First-principles data

* amorphous In-Ga-Zn oxide (In:Ga:Zn = 1:3:2), O atom (bonded to 2 Ga and 1 Zn; 3.71 Å from the defect) at interstitial H (charge -1; as H on metal; nearest metals Zn at 1.8 Å, In at 1.8 Å, Ga at 2.6 Å, Zn at 2.9 Å and Zn at 3.0 Å): LAK on r2SCAN geometries (remark: such values missed their lab check; a learned potential made the glass; usually not the lowest form at this charge) ¹⁷O quadrupolar coupling constant C_Q 4.69 MHz
* a-In–Ga–Zn–O with cation ratio In:Ga:Zn = 2:1:1, O atom (bonded to 1 In and 2 Ga; 3.49 Å from the defect) at an O vacancy holding one H (charge +1; as H on metal; the missing O was bonded to 1 In and 2 Ga; nearest metals Ga at 1.8 Å, In at 2.0 Å, Ga at 2.7 Å, Zn at 3.2 Å and In at 3.3 Å): r2SCAN (remark: such values missed their lab check; a learned potential made the glass) ¹⁷O quadrupolar coupling constant C_Q 4.64 MHz, η<sub>Q</sub> 0.18
* a-In–Ga–Zn–O with cation ratio In:Ga:Zn = 3:1:2, O atom (bonded to 1 In, 1 Ga and 2 Zn; 3.41 Å from the defect) at an O vacancy holding one H (charge +1; as H on metal; the missing O was bonded to 3 In and 1 Ga; nearest metals In at 2.0 Å, In at 2.2 Å, In at 2.3 Å, Ga at 2.8 Å and Zn at 3.2 Å): LAK on r2SCAN geometries (remark: such values missed their lab check; a learned potential made the glass) ¹⁷O quadrupolar coupling constant C_Q -3.43 MHz
* low-density a-InGaZnO<sub>4</sub> (ρ = 5.53 g/cm³), O atom (bonded to 2 Ga and 1 Zn; 2.89 Å from the defect) at interstitial H (charge -1; as H on metal; nearest metals Ga at 1.5 Å, Ga at 2.5 Å, Ga at 2.6 Å, Zn at 3.2 Å and Ga at 3.4 Å): r2SCAN (remark: such values missed their lab check; a learned potential made the glass; usually not the lowest form at this charge; includes a lasting rearrangement of the glass) ¹⁷O quadrupolar coupling constant C_Q 6.18 MHz, η<sub>Q</sub> 0.30
* a-In–Ga–Zn–O with cation ratio In:Ga:Zn = 2:3:1, O atom (bonded to 1 In and 2 Ga; 3.73 Å from the defect) at interstitial H (charge -1; as H on metal; nearest metals In at 1.8 Å, Ga at 1.8 Å, Zn at 2.8 Å, Ga at 3.0 Å and In at 3.1 Å): HSE06 on r2SCAN geometries (remark: such values missed their lab check; a learned potential made the glass; usually not the lowest form at this charge) ¹⁷O quadrupolar coupling constant C_Q 5.52 MHz
* a-In–Ga–Zn–O with cation ratio In:Ga:Zn = 1:2:1, O atom (neighbours Ga at 1.83 Å (which has 4 O), Ga at 1.85 Å (4 O), Zn at 1.99 Å (4 O); 3.11 Å from the defect) at an O vacancy (charge +2; the missing O was bonded to 3 Ga; nearest metals Ga at 2.5 Å, Ga at 2.6 Å, Ga at 2.8 Å, Zn at 3.5 Å and Ga at 3.6 Å): r2SCAN (remark: such values missed their lab check; a learned potential made the glass; includes a lasting rearrangement of the glass) ¹⁷O quadrupolar coupling constant C_Q 5.32 MHz, η<sub>Q</sub> 0.35
* amorphous Ga-Zn oxide (Ga:Zn = 5:1), O atom (bonded to 3 Ga; 2.83 Å from the defect) at interstitial H (charge -1; as a hydroxyl; nearest metals Ga at 2.3 Å, Zn at 2.4 Å, Ga at 2.5 Å, Ga at 2.6 Å and Ga at 2.7 Å): HSE06 on r2SCAN geometries (remark: such values missed their lab check; a learned potential made the glass; metals trap two of the electrons, and in HSE06 such forms are almost never as stable as charge +1; includes a lasting rearrangement of the glass) ¹⁷O quadrupolar coupling constant C_Q 5.26 MHz
* amorphous In-Ga-Zn oxide (In:Ga:Zn = 1:1:2), O atom (bonded to 1 Ga and 2 Zn; 3.70 Å from the defect) at an O vacancy (charge 0; the missing O was bonded to 2 Ga and 1 Zn; nearest metals Ga at 1.5 Å, Ga at 1.8 Å, Ga at 3.2 Å, Zn at 3.3 Å and Zn at 3.4 Å): HSE06 on r2SCAN geometries (remark: such values missed their lab check; a learned potential made the glass; includes a lasting rearrangement of the glass) ¹⁷O quadrupolar coupling constant C_Q 5.47 MHz
* a-In–Ga–Zn–O with cation ratio In:Ga:Zn = 4:1:1, O atom (bonded to 3 In and 1 Zn at 2.05 to 2.25 Å), melt-quench model no. 1, without defects: HSE06 on r2SCAN geometries (remark: such values missed their lab check; a learned potential made the glass) ¹⁷O quadrupolar coupling constant C_Q 1.14 MHz
* amorphous Ga2O3, O atom (neighbours Ga at 1.86 Å (which has 4 O), Ga at 1.89 Å (5 O), Ga at 1.98 Å (4 O); 2.69 Å from the defect) at interstitial H (charge -1; as H on metal; nearest metals Ga at 1.6 Å, Ga at 2.3 Å, Ga at 2.6 Å, Ga at 2.7 Å and Ga at 3.1 Å): LAK on r2SCAN geometries (remark: such values missed their lab check; a learned potential made the glass; usually not the lowest form at this charge; includes a lasting rearrangement of the glass) ¹⁷O quadrupolar coupling constant C_Q 4.54 MHz, η<sub>Q</sub> 0.67
* amorphous gallium zinc oxide with an atomic Ga:Zn ratio of 1:5, O atom (bonded to 1 Ga and 3 Zn at 1.86 to 2.23 Å), melt-quench model no. 2, without defects: HSE06 on r2SCAN geometries (remark: such values missed their lab check; a learned potential made the glass) ¹⁷O quadrupolar coupling constant C_Q -1.60 MHz
* a-In–Ga–Zn–O with cation ratio In:Ga:Zn = 5:1:6, O atom (bonded to 4 Zn at 1.93 to 2.10 Å), melt-quench model no. 1, without defects: LAK on r2SCAN geometries (remark: such values missed their lab check; a learned potential made the glass) ¹⁷O quadrupolar coupling constant C_Q 1.21 MHz
* amorphous indium gallium oxide with an atomic In:Ga ratio of 1:1, O atom (bonded to 2 In and 1 Ga; 3.15 Å from the defect) at an O vacancy holding two H (charge 0; as two H on metals; the missing O was bonded to 2 In and 1 Ga; nearest metals Ga at 1.9 Å, In at 2.1 Å, In at 2.2 Å, Ga at 3.6 Å and In at 3.7 Å): LAK on r2SCAN geometries (remark: such values missed their lab check; a learned potential made the glass) ¹⁷O quadrupolar coupling constant C_Q 4.71 MHz
* a-In–Ga–Zn–O with cation ratio In:Ga:Zn = 10:1:1, O atom (bonded to 3 In at 2.10 to 2.11 Å), melt-quench model no. 3, without defects: LAK on r2SCAN geometries (remark: such values missed their lab check; a learned potential made the glass) ¹⁷O quadrupolar coupling constant C_Q -4.47 MHz
* a-In–Ga–Zn–O with cation ratio In:Ga:Zn = 2:2:1, O atom (bonded to 3 In and 1 Zn at 2.04 to 2.43 Å), melt-quench model no. 6, without defects: r2SCAN with semicore states (remark: such values missed their lab check; a learned potential made the glass) ¹⁷O quadrupolar coupling constant C_Q 3.85 MHz
* amorphous indium zinc oxide with an atomic In:Zn ratio of 1:3, O atom (bonded to 4 Zn; 2.65 Å from the defect) at interstitial H (charge +1; as a hydroxyl; nearest metals Zn at 2.3 Å, Zn at 2.4 Å, Zn at 2.4 Å, Zn at 2.6 Å and Zn at 2.6 Å): HSE06 on r2SCAN geometries (remark: such values missed their lab check; a learned potential made the glass) ¹⁷O quadrupolar coupling constant C_Q 3.97 MHz
* amorphous gallium zinc oxide with an atomic Ga:Zn ratio of 1:1, O atom (bonded to 1 Ga and 3 Zn at 1.85 to 2.43 Å), melt-quench model no. 1, without defects: LAK on r2SCAN geometries (remark: such values missed their lab check; a learned potential made the glass) ¹⁷O quadrupolar coupling constant C_Q 3.81 MHz
* amorphous indium gallium oxide with an atomic In:Ga ratio of 1:2, O atom (bonded to 3 Ga; to 1 In and 3 Ga without the defect; 3.89 Å from the defect) at interstitial H (charge -1; as a hydroxyl; nearest metals Ga at 2.3 Å, Ga at 2.5 Å, In at 2.7 Å, Ga at 2.9 Å and In at 3.1 Å): LAK on r2SCAN geometries (remark: such values missed their lab check; a learned potential made the glass; metals trap two of the electrons, and in HSE06 such forms are almost never as stable as charge +1) ¹⁷O quadrupolar coupling constant C_Q 5.70 MHz
* a-In–Ga–Zn–O with cation ratio In:Ga:Zn = 1:1:4, O atom (bonded to 4 Zn; 2.58 Å from the defect) at an O vacancy holding two H (charge 0; as two H on metals; the missing O was bonded to 1 In and 3 Zn; nearest metals Zn at 1.9 Å, Zn at 2.1 Å, Zn at 2.3 Å, In at 2.6 Å and Zn at 3.1 Å): LAK on r2SCAN geometries (remark: such values missed their lab check; a learned potential made the glass) ¹⁷O quadrupolar coupling constant C_Q -2.16 MHz
* a-In–Ga–Zn–O with cation ratio In:Ga:Zn = 4:2:3, O atom (bonded to 1 In and 3 Zn; 3.00 Å from the defect) at interstitial H (charge +1; as a hydroxyl; nearest metals Zn at 2.2 Å, Zn at 2.6 Å, In at 2.6 Å, In at 2.7 Å and In at 2.8 Å): HSE06 on r2SCAN geometries (remark: such values missed their lab check; a learned potential made the glass) ¹⁷O quadrupolar coupling constant C_Q 2.40 MHz
* amorphous indium zinc oxide with an atomic In:Zn ratio of 1:1, O atom (bonded to 1 In and 3 Zn; 3.03 Å from the defect) at an O vacancy (charge 0; the missing O was bonded to 1 In and 3 Zn; nearest metals In at 1.5 Å, Zn at 1.7 Å, Zn at 2.4 Å, Zn at 2.4 Å and In at 3.4 Å): HSE06 on r2SCAN geometries (remark: such values missed their lab check; a learned potential made the glass) ¹⁷O quadrupolar coupling constant C_Q -2.44 MHz
* a-In–Ga–Zn–O with cation ratio In:Ga:Zn = 3:1:1, O atom (bonded to 3 In and 1 Ga at 1.87 to 2.20 Å), melt-quench model no. 2, without defects: r2SCAN with semicore states (remark: such values missed their lab check; a learned potential made the glass) ¹⁷O quadrupolar coupling constant C_Q 2.54 MHz
* amorphous gallium zinc oxide with an atomic Ga:Zn ratio of 1:2, O atom (bonded to 2 Ga and 2 Zn; 3.85 Å from the defect) at interstitial H (charge -1; as a hydroxyl; nearest metals Zn at 2.3 Å, Zn at 2.4 Å, Ga at 2.6 Å, Ga at 2.6 Å and Ga at 2.9 Å): HSE06 on r2SCAN geometries (remark: such values missed their lab check; a learned potential made the glass; metals trap two of the electrons, and in HSE06 such forms are almost never as stable as charge +1) ¹⁷O quadrupolar coupling constant C_Q 2.21 MHz
* amorphous indium gallium oxide with an atomic In:Ga ratio of 3:1, O atom (bonded to 2 In and 1 Ga; 3.21 Å from the defect) at an O vacancy (charge +2; the missing O was bonded to 2 In and 1 Ga; nearest metals In at 2.1 Å, Ga at 2.4 Å, In at 2.8 Å, In at 3.1 Å and In at 3.5 Å): LAK on r2SCAN geometries (remark: such values missed their lab check; a learned potential made the glass; includes a lasting rearrangement of the glass) ¹⁷O quadrupolar coupling constant C_Q 5.17 MHz